First-principles data

amorphous Ta39Al14N47 with one added Ga atom, geometry-optimized from the largest cavities, site average | r²SCAN (remark: a learned potential made the glass) | QB(Ga), relaxed site: 0.14 e | atoms-in-molecules (AIM) volume of Ga at its stable site: 14.1 Å³ | m_Ga at the local minimum: 0 μ_B | nearest-neighbor distance of Ga in the relaxed structure: 2.05 Å
pristine (010) facet of β-phase Ga2O3, surface Ga atom (bonded to 3 O, and to Cl of the adsorbate; 0.1 Å above the adsorbate-free surface's top heavy atom; Ga-O 1.82 to 1.91 Å, Ga-adsorbate Cl 2.22 Å) beside reacted HfCl4 (split into Cl3Hf (on Ga and O) and Cl (on Ga)), adsorbed at a surface density of 0.73 × 10¹⁴ per cm² | r2SCAN on r2SCAN+rVV10 geometries (remark: the surface is metastable, as it has a lower form; other products may be lower) | Ga Bader charge (ground state): 1.80 e | QTAIM charge of Ga in the presence of the core hole, including the hole's charge: 2.14 e
NH2/H-terminated GaN(10-10) (one NH2 on each top-layer Ga, one H on each top-layer N), Ga atom (in C2H6Ga; bonded to 2 C, and to 2 N of the surface) of the adsorbed product of the step N-H* + GaMe3 → N-GaMe2* + CH4, adsorbed at a surface density of 1.01 × 10¹⁴ per cm² | r2SCAN on r2SCAN+rVV10 geometries (remark: the product may have lower forms) | Ga Bader charge (ground state): 1.41 e | QTAIM charge of Ga in the presence of the core hole, including the hole's charge: 1.69 e | adsorbate Bader electron gain in the core-hole state (overstates charge transfer): 0.35
Ga substituting for Cu in amorphous Cu50Zr50, site-averaged | r²SCAN (remark: a learned potential made the glass) | Bader effective charge of Ga, positive for electron loss: -1.20 e | Ga Bader volume: 20.1 Å³ | atomic magnetic moment of Ga: 0 μ_B | distance between Ga and the closest atom: 2.48 Å
Mo1 Si2 [I4/mmm, tetragonal], point defect Ga_{Mo} | r²SCAN | QTAIM atomic charge q(Ga): 0.34 e | Ga magnetic moment: 0 μ_B | relaxation volume ΔV_rel: 4.5 Å³ | nearest Ga–Si separation: 2.68 Å | nearest Ga–Mo separation: 3.19 Å